Li2CaO2 (P-3m1, No. 164) was studied in r²SCAN, where its computed smallest direct gap equals 5.77 eV.
The (0 1 0) facet of BaLa4NiS4 (Cmcm, No. 63) (spin-unpolarized) was studied in r²SCAN, where its vacuum work function equals 0.97 eV.